Calculated properties

compound & space group & case & functional & remark & result \\
\hline
CdMgO$_8$Zn$_6$ & Cm, #8 & - & mBJ & - & electron effective mass 0.34 electron masses \\
L12 PdPt$_3$ & - & - & EAM (force field) & - & volume 15 Å³ per atom \\
BaH$_6$Li$_2$Sr & P4/mmm, #123 & oxygen replacing hydrogen (site 3 of 3), 8.33% O doping & GGA-PBEsol & - & lattice constant a 3.799 Å; lattice constant c 7.984 Å; mean distance from the doped site to its 2 nearest neighbours 1.825 Å; change in volume per atom 0.208 % \\
GeNi$_3$PdSi(010) surface & P2$_1$/m, #11 & 5.6-Å-thick slab & LDA & - & work function 4.9 eV \\
Li$_2$MgPb & P6$_3$/mmc, #194 & neutral antisite lithium on the lead sublattice, supercell of 24 atoms & r2SCAN+rVV10 & doubtful: the moment doesn't fit the electron count, so bands are partly filled on this k-mesh & net spin moment of the cell 1.518 μB; largest spin moment on one atom 0.027 μB \\
Ge$_2$PbSi(11$\bar{2}$0) surface & R3m, #160 & 8.3-Å-thick slab & PBE+rVV10L & doubtful: it includes the strain energy of another functional's geometry & surface energy 0.7 J/m² \\
AlCuNi(110) surface & I4mm, #107 & 12.3-Å-thick slab & LDA & - & work function 4.9 eV \\
Ge$_4$TiV(110) surface & F222, #22 & 8.6-Å-thick slab & GGA-PBE & - & density of states within about 0.2 eV of the Fermi level 0.611 states/eV per atom; spin polarisation near the Fermi level 9.63 %; largest spin moment on one atom 1.427 μB \\